Calculated properties

| Formula | Functional | Remark | Result |
|---|---|---|---|
| interstitial H2 molecule in a-InGaZnO of composition In:Ga:Zn = 10:1:1 | HSE06 (relaxed in HSE06) | a learned potential made the glass; not checked against measurements | standard deviation over sites beside voids of the lowest single-hop barrier (charge 0, from H2 to one H on metal and a hydroxyl) 0.17 eV; standard deviation over sites beside voids of the lowest single-hop barrier (charge 0, H2 moves to another place) 0.23 eV |
| an interstitial H2 molecule in amorphous In-Ga-Zn oxide (In:Ga:Zn = 2:1:1) | HSE06 | a learned potential made the glass; not checked against measurements | standard deviation over sites beside voids of the lowest single-hop barrier (charge 0, from H2 to one H on metal and a hydroxyl) 0.18 eV; standard deviation over sites beside voids of the lowest single-hop barrier (charge 0, H2 moves to another place) 0.32 eV |
| interstitial H2 molecule in a-InGaZnO of composition In:Ga:Zn = 4:2:3 | r2SCAN | a learned potential made the glass; not checked against measurements | standard deviation over sites beside voids of the lowest single-hop barrier (charge 0, from H2 to one H on metal and a hydroxyl) 0.12 eV; standard deviation over sites beside voids of the lowest single-hop barrier (charge 0, H2 moves to another place) 0.70 eV |
| amorphous In-Ga-O (In:Ga = 1:5) containing one interstitial H2 molecule | r2SCAN | a learned potential made the glass; not checked against measurements | standard deviation over sites beside voids of the lowest single-hop barrier (charge 0, H2 moves to another place) 0.36 eV; standard deviation over sites beside voids of the lowest single-hop barrier (charge 0, from H2 to one H on metal and a hydroxyl) 0.23 eV |
| an interstitial H2 molecule in amorphous InGaZnO4 | HISS | a learned potential made the glass; not checked against measurements | standard deviation over sites beside voids of the lowest single-hop barrier (charge 0, from H2 to one H on metal and a hydroxyl) 0.18 eV; standard deviation over sites beside voids of the lowest single-hop barrier (charge 0, H2 moves to another place) 0.58 eV |
| interstitially incorporated H2 molecule in amorphous-phase Ga2O3 | HSE06 (relaxed in HSE06) | a learned potential made the glass; not checked against measurements | standard deviation over sites beside voids of the lowest single-hop barrier (charge 0, from H2 to one H on metal and a hydroxyl) 0.34 eV; standard deviation over sites beside voids of the lowest single-hop barrier (charge 0, H2 moves to another place) 0.23 eV |
| an interstitial H2 molecule in amorphous In-Zn oxide (In:Zn = 1:2) | HSE06 | a learned potential made the glass; not checked against measurements | standard deviation over sites beside voids of the lowest single-hop barrier (charge 0, from H2 to one H on metal and a hydroxyl) 0.09 eV; standard deviation over sites beside voids of the lowest single-hop barrier (charge 0, H2 moves to another place) 0.25 eV |
| interstitial H2 molecule in a-InGaZnO of composition In:Ga:Zn = 2:1:2 | HSE06 (relaxed in HSE06) | a learned potential made the glass; not checked against measurements | standard deviation over sites beside voids of the lowest single-hop barrier (charge 0, from H2 to one H on metal and a hydroxyl) 0.04 eV; standard deviation over sites beside voids of the lowest single-hop barrier (charge 0, H2 moves to another place) 0.28 eV |